DFT-r2SCAN run on SrZr3C2N2 [R-3m], (01-18) surface (remark: on (01−18), nearest to N and Sr) finished: EFS(NH3 dissociation, adjacent fragments, r²SCAN) = -1.47 eV
DFT-r2SCAN run on NNd5Se4 [C2/m], (31-2) slab (remark: on (31−2), N next to Nd, H to N) finished: EFS(NH3 dissociation, adjacent fragments, r²SCAN) = -0.93 eV
DFT-r2SCAN run on CuGeLaN [P4/nmm], (111) slab (remark: on (111), nearest to La and N) finished: EFS(NH3 dissociation, adjacent fragments, r²SCAN) = -0.44 eV
DFT-r2SCAN run on ordered Ba2Sn0.5Ge0.5 [P2_1/m], (100) slab (remark: on (100), N next to Ba, H to Ge) finished: EFS(NH3 dissociation, adjacent fragments, r²SCAN) = -1.24 eV
DFT-r2SCAN run on GeNi4Y [P6_222], (10-10) slab (remark: on the Y3Ni2Ge side of (10−10), N next to Y, H to Ni and Y) finished: EFS(NH3 dissociation, adjacent fragments, r²SCAN) = -2.57 eV
DFT-r2SCAN run on ordered Ba1.5Sr0.5Si [P2_1/m], (100) slab (remark: on (100), N next to Ba and Sr, H to Ba and Si) finished: EFS(NH3 dissociation, adjacent fragments, r²SCAN) = -1.34 eV
DFT-r2SCAN run on BaLi2Mg2Si2 [R-3m], (10-11) slab (remark: on (10−11), N next to Ba and Mg, H to Si) finished: EFS(NH3 dissociation, adjacent fragments, r²SCAN) = -0.82 eV
DFT-r2SCAN run on Cu6Ga6Y [Immm], (101) slab (remark: on the YCu2Ga2 side of (101), N next to Ga and Y, H to Cu and Y) finished: EFS(NH3 dissociation, adjacent fragments, r²SCAN) = -1.09 eV
DFT-r2SCAN run on C4Cr4U [I4/m], (130) slab (remark: on (130), N next to U, H to C) finished: EFS(NH3 dissociation, adjacent fragments, r²SCAN) = -0.95 eV
DFT-r2SCAN run on C4Hf3Ta [Pm-3m], (100) slab (remark: on the HfC side of (100), N next to Hf, H to C) finished: EFS(NH3 dissociation, adjacent fragments, r²SCAN) = -0.45 eV
DFT-r2SCAN run on Hf2ZrC3 [Immm], (103) surface (remark: on (103), N next to Hf, H to C) finished: EFS(NH3 dissociation, adjacent fragments, r²SCAN) = -0.51 eV
DFT-r2SCAN run on Y2Mg2Si2Te [P63/mmc], (0001) surface (remark: on (0001), N next to Mg, H to Si) finished: EFS(NH3 dissociation, adjacent fragments, r²SCAN) = 0.21 eV